Simulation summary

## Si(100)-(2×1) with 0.5 ML OH and 0.5 ML H (one of each on every dimer, OH all on one side of the row), band of the O-H stretch of OH bonded to Si (2 modes per cell) at the reacting site before the step O-H* + MoO2Cl2 → O-MoO2Cl* + HCl, in-plane cell area of 1.2 nm²
r2SCAN+rVV10 results
bond length averaged over the stretching bonds: 0.963 angstrom
longitudinal interatomic force constant (Cartesian IFC) of the bond: 49.2 eV/Å²

## (101)-oriented alpha-cristobalite SiO2 with 4.9 Q3 Si-OH surface sites per nm², band of the symmetric Mo-Cl stretch of Cl bonded to Mo (one mode per cell) at the reacting site before the step O-MoCl4* + NH3 → O-MoCl3(NH2)* + HCl (earlier: MoCl5 binds at O-H and loses Cl as HCl), in-plane cell area of 1.6 nm²
rev-vdW-DF2 results
bond length averaged over the stretching bonds: 2.260 angstrom